Calculated properties

harmonic transition-state theory on optB88-vdW//rev-vdW-DF2 predicts that the reaction Rh(acac)3* → Rh(CH3C(O)CHC(CH2)O)(acac)2* + H* on Rh(111) precovered with 3.8 CO per nm² (1.57 nm² cell, acac: acetylacetonate) (remark: the same calculation in rev-vdW-DF2 missed its lab check on clean surfaces' barriers; the barrier may be too high, as the path starts above the reactants' lowest state; any barrier to entering the layer is left out; may be too fast, as any rise to the separated fragments isn't counted) has a log10 of the reaction probability per collision from the gas (300 °C, if the layer doesn't block it) of 0.0. harmonic transition-state theory on RPBE//rev-vdW-DF2 gives scission of surface-bound HCOOH into surface-bound HCO and OH on Ir(111) predosed with F to 11.6 atoms/nm² (surface cell area 1.03 nm²) (remark: any barrier to entering the layer is left out) a log10 of the reaction probability per collision from the gas (300 °C, if the layer doesn't block it) of -7.2. harmonic transition-state theory on r2SCAN+rVV10//rev-vdW-DF2 gives scission of surface-bound HCOOH into surface-bound HCO and OH on Mo(110) predosed with Cl to 5.3 atoms/nm² (surface cell area 1.12 nm²) (remark: the same calculation in rev-vdW-DF2 missed its lab check on clean surfaces' barriers; the layer rearranges into a higher form than its reference, and a lower one may exist; any barrier to entering the layer is left out) a log10 of the reaction probability per collision from the gas (300 °C, if the layer doesn't block it) of 0.0. harmonic transition-state theory on optB88-vdW//rev-vdW-DF2 gives the reaction AlH3(N(CH3)3)* → AlH2(N(CH3)3)* + H* on Al-terminated RuAl(100) precovered with 14.9 Al per nm² (surface cell area 1.07 nm²) (remark: the same calculation in rev-vdW-DF2 missed its lab check on clean surfaces' barriers; the layer is metastable; may be too fast, as any rise to the separated fragments isn't counted) a log10 of the reaction probability per collision from the gas (300 °C) of 0.0. harmonic transition-state theory on rev-vdW-DF2 gives the reaction H2* → 2 H* on Al-terminated θ-CuAl2(001) precovered with 9.6 Cl per nm² (surface cell area 1.46 nm²) (remark: this method missed its lab check on clean surfaces' barriers; the layer has a lower arrangement that the search missed; the saddle has no imaginary mode on a rigid slab; the surface itself rearranges; may include a further rebuilding of the surface; DFT didn't follow the whole path) a log10 of the reaction probability per collision from the gas (300 °C, if the layer doesn't block it) of -9.5. harmonic transition-state theory on optB88-vdW//rev-vdW-DF2 gives the reaction AlH3(N(CH3)3)* → AlH2(N(CH3)3)* + H* on Al/Ni-terminated NiAl(110) precovered with 22.4 Ni per nm² (surface cell area 0.94 nm²) (remark: the same calculation in rev-vdW-DF2 missed its lab check on clean surfaces' barriers; may be too fast, as any rise to the separated fragments isn't counted) a log10 of the reaction probability per collision from the gas (300 °C) of 0.0. harmonic transition-state theory on rev-vdW-DF2 predicts that SiI₃N(C(CH₃)(NCH₃))(CH₃)* → Me-amd* + SiI₃* on Si-terminated RhSi(011) (MnP-type, b < a < c) (Me-amd: N,N'-dimethylacetamidinate) (remark: this method missed its lab check on barriers; only an estimate, as no saddle converged; a reactant or product has no intact minimum; further bonds break past the saddle) has a log10 of the reaction probability per collision from the gas (300 °C) of 0.0. harmonic transition-state theory on r2SCAN+rVV10//rev-vdW-DF2 predicts that the dissociation of adsorbed N₂H₄ into 2 adsorbed NH₂ on Ru(0001) at an acac precoverage of 1.9 nm⁻² (1.59 nm² cell, acac: acetylacetonate) (remark: the same calculation in rev-vdW-DF2 missed its lab check on clean surfaces' barriers; any barrier to entering the layer is left out) has a log10 of the reaction probability per collision from the gas (300 °C, if the layer doesn't block it) of 0.0.